Simulation summary

Task: estimate the r2SCAN result for ScHS (space group P63/mmc).
Answer: formation enthalpy -1.51 eV atom⁻¹

Task: estimate the r2SCAN result for monoclinic SiPN₃ (space group Cc).
Answer: formation enthalpy -0.81 eV atom⁻¹